Simulation summary

At the optB88-vdW level, Zn5Se4Te (I-4m2) shows a volume per atom of 25.0 Å3/atom. At the RPBE level, AgAu$_2$In$_3$ (#156) shows a N(E) within ~0.2 eV of E$_F$ of 0.425 states/eV per atom. According to DFT-PBEsol, Fe$_3$Co$_3$Mg$_2$C$_2$ (#99) has a volume per atom of 10.6 Å3/atom. At the MACE-MPA-0 (machine-learned potential) level, wurtzite GaN (P63mc) (on the lattice of AlN) shows a bulk modulus of 226 GPa. In the lab, GaN (wurtzite, P63mc) shows a bulk modulus of 187 GPa (high-pressure X-ray diffraction). According to PBE+D3(BJ), W$_2$O$_3$Se$_3$ (#35) (at 1 GPa) has a longest O–neighbour distance in the first coordination sphere of 1.886 Å and a volume change of -6.866 %. At the AM05 level, MnCoNi$_6$ (#123) (-1.6% biaxial strain in the (001) plane) (remark: doubtful: it includes the strain energy of another functional's geometry) shows a total energy per atom referenced to zero strain of 3.290 meV atom⁻¹. According to DFT-PBEsol, ordered GeS$_{0.5}$Se$_{0.5}$ (#166) has a volume per atom of 20.2 Å3/atom. At the DFT-r2SCAN level, LiIn$_3$ (#221) shows a volume per atom of 22.9 Å3/atom.